Within r²SCAN, Ag₂GeS₃ (P2₁/c, No. 14) (remark: doubtful) is found to have a hole effective mass mh* harmonically averaged over directions of 1.329 m₀.
TiZn₂Ag₄GeSe₈ (C2, No. 5) was studied in r²SCAN, where its hole effective mass mh* harmonically averaged over directions equals 1.008 m₀ and its mixing enthalpy with respect to I4̄ Ag₂ZnGeSe₄ and I4̄ Ag₂ZnTiSe₄ equals -1.183 meV per atom.
A free-standing 2D crystal of MgCaSbI (R3̄m, No. 166) (1-layer-thick film) was studied in rVV10, where its hole effective mass mh* harmonically averaged over directions equals 0.300 m₀.
Within PBEsol, Cu₃Na₃P₂Se₂S₆ (P1, No. 1) (remark: doubtful) is found to have a hole effective mass mh* harmonically averaged over directions of 1.254 m₀.
Within HSE06, a free-standing 2D crystal of silver chromium thiophosphate (P2/c, No. 13) (1-layer-thick film) (remark: not the ground state; doubtful) is found to have a hole effective mass mh* harmonically averaged over directions of 2.024 m₀.
half-Heusler HfRhAs (F-43m) was studied in r²SCAN+SOC, where its hole effective mass mh* harmonically averaged over directions equals 0.254 m₀.
Within WC, ordered PbSe₀.₃₇₅Te₀.₆₂₅ (P2/m, No. 10) is found to have a hole effective mass mh* harmonically averaged over directions of 0.117 m₀.
Within HSE06, Cs2AgCoI2Cl4 (C2/m) is found to have a hole effective mass mh* harmonically averaged over directions of 3.971 m₀ and a mixing enthalpy with respect to P3̄m1 Cs₂AgCoCl₆ and P3̄m1 Cs₂AgCoI₆ of 0.387 meV per atom.
Within mTASK, a sheet of Sb4S2SeTe3 (Cm) (2 layers) is found to have a hole effective mass mh* harmonically averaged over directions of 1.109 m₀.
ordered In₀.₅Al₀.₅Se₀.₃₇₅S₀.₆₂₅ (Pm, No. 6) was studied in rev-vdW-DF2, where its hole effective mass mh* harmonically averaged over directions equals 0.795 m₀ and its mixing enthalpy with respect to Pnma InAlS₂ and Pnma InAlSe₂ equals 12.31 meV per atom.
Within AM05, Rb₂TeBr₂Cl₂I₂ (C2/m, No. 12) is found to have a hole effective mass mh* harmonically averaged over directions of 1.216 m₀.
BaSr3Se3Te (Immm) was studied in PBEsol, where its hole effective mass mh* harmonically averaged over directions equals 0.371 m₀, its polycrystalline shear modulus in the Voigt-Reuss-Hill approximation equals 24.92 GPa, its Young's modulus E in the Hill approximation equals 62.18 GPa, its max. Γ phonon freq. (computed cell) equals 162.0 cm⁻¹, its mixing enthalpy with respect to I4/mmm Ba₄Se₃Te and I4/mmm Sr₄Se₃Te equals 22.31 meV per atom and its Voigt-Reuss-Hill Poisson ratio ν_VRH equals 0.248.